First-principles data

Formula; Space group; Functional; Result
YCo4Sn12; Im-3; r²SCAN; "field gradient Vzz (Y) 0.08 ×10²¹ V/m²; field gradient's asymmetry (Y) 0.47; field gradient Vzz (Co) 5.81 ×10²¹ V/m²; field gradient's asymmetry (Co) 0.35; quadrupole coupling size (Co) 59.0 MHz; highest NQR line (Co) 12.5 MHz"
RbTiSn2Cl8; P-1; r2SCAN+U+rVV10; "field gradient Vzz (Rb) 3.38 ×10²¹ V/m²; field gradient's asymmetry (Rb) 0.07; quadrupole coupling size (Rb) 10.9 MHz; highest NQR line (Rb) 5.46 MHz; field gradient Vzz (Ti) 4.63 ×10²¹ V/m²; field gradient's asymmetry (Ti) 0.84"
tetragonal InZn₂Hf; P4/mmm; r²SCAN; "field gradient Vzz (Hf) -5.15 ×10²¹ V/m²; field gradient's asymmetry (Hf) 0.00; quadrupole coupling size (Hf) 420 MHz; highest NQR line (Hf) 89.9 MHz; field gradient Vzz (Zn) 5.25 ×10²¹ V/m²; field gradient's asymmetry (Zn) 0.14"
triclinic TlGeClF₆; P1; r²SCAN; "field gradient Vzz (Tl) -14.5 ×10²¹ V/m²; field gradient's asymmetry (Tl) 0.73; field gradient Vzz (Ge) -5.96 ×10²¹ V/m²; field gradient's asymmetry (Ge) 0.40; quadrupole coupling size (Ge) 28.2 MHz; highest NQR line (Ge) 4.65 MHz"
C6H9NO7S; P-1; r2SCAN+rVV10; "field gradient Vzz (N) -2.48 ×10²¹ V/m²; field gradient's asymmetry (N) 0.05; quadrupole coupling size (N) 1.22 MHz; highest NQR line (N) 0.932 MHz; field gradient Vzz (S) -1.66 ×10²¹ V/m²; field gradient's asymmetry (S) 0.41"
La3AcO4Cl4; Pmm2; r²SCAN; "field gradient Vzz (Ac) 6.15 ×10²¹ V/m²; field gradient's asymmetry (Ac) 0.05"
monoclinic HoDyNBr₃; C2/m; r2SCAN+rVV10; "field gradient Vzz (N) 1.93 ×10²¹ V/m²; field gradient's asymmetry (N) 0.25; quadrupole coupling size (N) 0.954 MHz; highest NQR line (N) 0.776 MHz"
hexagonal Pd₂La₂SbP; P6̄m2; r²SCAN; "field gradient Vzz (La) 0.15 ×10²¹ V/m²; field gradient's asymmetry (La) 0.00; quadrupole coupling size (La) 0.745 MHz; highest NQR line (La) 0.160 MHz; field gradient Vzz (Sb) -4.71 ×10²¹ V/m²; field gradient's asymmetry (Sb) 0.00"
VF3; C2/c; r2SCAN+U; "field gradient Vzz (V) -7.92 ×10²¹ V/m²; field gradient's asymmetry (V) 0.26; quadrupole coupling size (V) 9.95 MHz; highest NQR line (V) 2.12 MHz"
tetragonal Fe₂Cr; I4/mmm; r²SCAN; "field gradient Vzz (Cr) 3.30 ×10²¹ V/m²; field gradient's asymmetry (Cr) 0.00; quadrupole coupling size (Cr) 12.0 MHz; highest NQR line (Cr) 5.98 MHz; field gradient Vzz (Fe) -0.23 ×10²¹ V/m²; field gradient's asymmetry (Fe) 0.00"
tetragonal AlGa₃Ni₄Y₂; P4̄m2; r²SCAN; "field gradient Vzz (Y) 3.44 ×10²¹ V/m²; field gradient's asymmetry (Y) 0.31; field gradient Vzz (Al) -1.30 ×10²¹ V/m²; field gradient's asymmetry (Al) 0.00; quadrupole coupling size (Al) 4.62 MHz; highest NQR line (Al) 1.39 MHz"
hexagonal Sn₃Sc₂Y₃; P6₃/mcm; r²SCAN; "field gradient Vzz (Y) -2.79 ×10²¹ V/m²; field gradient's asymmetry (Y) 0.35; field gradient Vzz (Sc) -0.84 ×10²¹ V/m²; field gradient's asymmetry (Sc) 0.00; quadrupole coupling size (Sc) 4.47 MHz; highest NQR line (Sc) 0.958 MHz"